Simulation summary

| Formula | Theory | Remark | Result |
|---|---|---|---|
| Zn adatom on free-standing 1H-WSe₂ monolayer with a WSe_3 vacancy cut from the upper face, one W removed with three of its Se neighbours | RPBE on r2SCAN+rVV10 geometries | not checked against measurements; leaving the opening costs more | permeation barrier through the sheet from the upper side, relative to the adsorption site where the atom lands 0.32 eV; activation energy for passing through the sheet from below, starting from the landing site 0.14 eV |
| single Pb atom on freestanding 1T-TiS₂ monolayer with two S vacancies at nearest sites on opposite faces | r2SCAN+rVV10 | not checked against measurements; the empty opening is metastable | penetration barrier through the sheet from the landing site 1.59 eV |
| single Ca atom on freestanding monolayer 1H-WSe₂ with an O_Se substitutional defect in the upper face | HSE06+rVV10 on r2SCAN+rVV10 geometries | not checked against measurements; assumes that the spin changes freely | permeation barrier through the sheet from the upper side, relative to the adsorption site where the atom lands 4.50 eV; activation energy for passing through the sheet from below, starting from the landing site 3.51 eV |
| single Cd atom on freestanding 1T-PtSe₂ monolayer with two Se vacancies at nearest sites on opposite faces | RPBE on r2SCAN+rVV10 geometries | not checked against measurements; leaving the opening costs more | penetration barrier through the sheet from the landing site 1.04 eV |
| Ga adatom on a free-standing 1H-WSe₂ monolayer with two neighbouring V_Se2 column vacancies, top and bottom Se missing in each | r2SCAN+rVV10 | not checked against measurements; leaving the opening costs more | penetration barrier through the sheet from the landing site 0.55 eV; through-plane migration barrier across the sheet from the deepest site 0.69 eV |
| one Pb atom on free-standing monolayer h-BN with a 21.8° tilt boundary of pentagons and heptagons, with N-N bonds | r2SCAN+rVV10 | not checked against measurements | permeation barrier through the sheet from the upper side, relative to the adsorption site where the atom lands 5.27 eV; activation energy for passing through the sheet from below, starting from the landing site 5.27 eV |
| one Si atom on free-standing graphene with a single C vacancy whose 3 rim atoms are replaced by N | r2SCAN+rVV10 | r2SCAN+rVV10 missed the one such barrier measured; only between two bound sites, not for getting free; leaving the opening costs more | penetration barrier through the sheet from the landing site 3.18 eV |
| one In atom adsorbed on 6% biaxially tensile-strained free-standing pristine monolayer h-BN | rev-vdW-DF2 on r2SCAN+rVV10 geometries | not checked against measurements | penetration barrier through the sheet from the landing site 6.76 eV |
| one Zr atom on free-standing monolayer 1T-ZrS2 with two S vacancies, one in each face and as close as they can be | rev-vdW-DF2 on r2SCAN+rVV10 geometries | not checked against measurements; the empty opening is metastable; assumes that the spin changes freely | penetration barrier through the sheet from the landing site 1.66 eV; through-plane migration barrier across the sheet from the deepest site 2.26 eV |
| Ca adatom on a free-standing 1H-MoSe₂ monolayer with two neighbouring V_Se2 column vacancies, top and bottom Se missing in each | r2SCAN+rVV10 | not checked against measurements; assumes that the spin changes freely; leaving the opening costs more | penetration barrier through the sheet from the landing site 1.24 eV |
| isolated Sc atom on free-standing monolayer h-BN with a four-atom hole (one N and its 3 neighbours) passivated by one H on each of its 6 rim atoms | rev-vdW-DF2 on r2SCAN+rVV10 geometries | not checked against measurements; a trap on the path costs more to leave | penetration barrier through the sheet from the landing site 0.65 eV |
| Nb adatom on free-standing 1H-MoSe₂ monolayer with a MoSe_3 vacancy cut from the upper face, one Mo removed with three of its Se neighbours | HSE06+rVV10 on r2SCAN+rVV10 geometries | not checked against measurements; leaving the opening costs more | permeation barrier through the sheet from the upper side, relative to the adsorption site where the atom lands 0.20 eV; activation energy for passing through the sheet from below, starting from the landing site 0.16 eV |
| one selenium atom on free-standing monolayer hexagonal BN with a four-atom pore made by removing one N and its three neighbours | r2SCAN+rVV10 | r2SCAN+rVV10 missed the one such barrier measured; bonds of the sheet break open; the top is no saddle, but the path's highest minimum; only between two bound sites, not for getting free; leaving the opening costs more | penetration barrier through the sheet from the landing site 0.00 eV; activation energy for passage through the sheet from the lowest-energy site 0.03 eV |
| one Se atom on free-standing graphene with a single C vacancy whose 3 rim atoms are replaced by N | r2SCAN+rVV10 | r2SCAN+rVV10 missed the one such barrier measured; bonds of the sheet break open; the atom probably desorbs more easily than it passes | penetration barrier through the sheet from the landing site 3.61 eV |
| one Ca atom on free-standing monolayer 1T-PtSe2 with one Pt vacancy | RPBE on r2SCAN+rVV10 geometries | not checked against measurements; the atom pulls one of the sheet's from its place; leaving the opening costs more | permeation barrier through the sheet from the upper side, relative to the adsorption site where the atom lands 1.75 eV; activation energy for passing through the sheet from below, starting from the landing site 1.41 eV |
| one H atom on free-standing graphene with a six-atom hole (one ring) whose 6 rim atoms each carry one H | rev-vdW-DF2 on r2SCAN+rVV10 geometries | r2SCAN+rVV10 missed the one such barrier measured; changing places with one of the sheet's atoms may be far easier; changing places with one of the sheet's atoms is probably far easier; partly strain, at r2SCAN+rVV10's lattice constant | penetration barrier through the sheet from the landing site 2.15 eV; saddle-point energy for passage through the sheet relative to the isolated atom 0.11 eV; energy at the through-sheet transition state with respect to half a H₂ molecule 2.53 eV; saddle-point energy for passage through the sheet, relative to the pristine-sheet adatom 1.06 eV |